Computed values

Q: What does r2SCAN+rVV10 give for the reaction O-Zr(NEtMe)3* + H2 → O-ZrH(NEtMe)2* + HNEtMe (co-reactant's ligand exchange; following O-H* + Zr(NEtMe)4 → O-Zr(NEtMe)3* + HNEtMe; the grafted Zr is bonded to one O and one OH of the surface) on α-cristobalite SiO2(101) with 4.9 single silanols per nm² (1.63 nm² cell) (remark: not checked against measurements)?
A: The reactant adsorption energy (negative if bound) is -0.09 eV, the overall reaction energy ΔE (isolated reactants → isolated products) is 1.37 eV, the overall reaction energy at the most favourable site found (isolated reactants → isolated products) is 0.95 eV, the pre-desorption reaction energy E_rxn (vs. separated reactants) is 0.40 eV and the desorption energy of the gaseous byproduct is 0.97 eV.